H at the Mo(110)/TaN(0001) coincidence interface with N-terminated WC-type TaN, one solute atom per 1.05 nm², with TaN strained 1.4% and -0.7% to fit a 15:14 surface-cell match at 0.4° rotation / PBEsol (remark: not checked against measurements; an idealized interface, with no sites tried inside the TaN) / solute trapping energy at the most stable trap site relative to an interstitial site in bulk Mo, negative if trapped -0.87 eV
interfacial B at coincident Mo(110)/Ru(0001), area per solute 1.05 nm², surface cell ratio 15:16, relative rotation 24.7°, residual Ru strain 3% / 0.9% / RPBE (remark: not checked against measurements; an idealized interface, with no sites tried inside the Ru) / solute trapping energy at the most stable trap site relative to an interstitial site in bulk Mo, negative if trapped -1.76 eV
C segregant at the Ti-terminated Mo(110)/TiN(111) coincidence interface, one solute atom per 0.98 nm², with TiN strained 0.2% and -2.7% to fit a 14:13 surface-cell match at 0.8° rotation / r²SCAN (remark: not checked against measurements; an idealized interface, with no sites tried inside the TiN) / solute trapping energy at the most stable trap site relative to an interstitial site in bulk Mo, negative if trapped -2.32 eV
N at the coincidence interface of Mo(110) with Ti(0001), one solute atom per 1.05 nm², matched at 15:14 surface cells, rotated by 0.4°, Ti strained by 1.4% and -0.6% / RPBE (remark: not checked against measurements; an idealized interface, with no sites tried inside the Ti; the partner has distorted) / solute trapping energy at the most stable trap site relative to an interstitial site in bulk Mo, negative if trapped -3.44 eV
H-decorated Mo(110)–bcc Ta(110) coincidence interface, area per solute 0.63 nm², surface cell ratio 9:8, relative rotation 19.5°, residual Ta strain 1.1% / 1.1% / r²SCAN (remark: not checked against measurements; an idealized interface, with no sites tried inside the Ta; an atom of the conductor has entered the other material) / solute trapping energy at the most stable trap site relative to an interstitial site in bulk Mo, negative if trapped -0.72 eV
N at the Σ5 symmetric tilt grain boundary with [001] tilt axis and (210) GB plane in bcc Mo, one solute per 0.89 nm² of boundary area / RPBE (remark: the same calculation in r2SCAN missed its lab check) / solute trapping energy at the most stable trap site relative to an interstitial site in bulk Mo, negative if trapped -2.06 eV
B at the coincidence interface of Mo(110) with N-terminated wurtzite AlN(000-1), one solute atom per 0.84 nm², matched at 6:5 surface cells, rotated by 19.5°, AlN strained by 1.4% and -0.6% / PBEsol (remark: not checked against measurements; an idealized interface, with no sites tried inside the AlN) / solute trapping energy at the most stable trap site relative to an interstitial site in bulk Mo, negative if trapped -1.66 eV
N at the Mo(110)/α-quartz SiO2(0001) coincidence interface with O-terminated SiO2, one solute atom per 1.19 nm², with SiO2 strained -0.9% and -4.3% to fit a 17:6 surface-cell match at 4.7° rotation / PBEsol (remark: not checked against measurements; an idealized interface, with no sites tried inside the SiO2; the partner has distorted) / solute trapping energy at the most stable trap site relative to an interstitial site in bulk Mo, negative if trapped -1.53 eV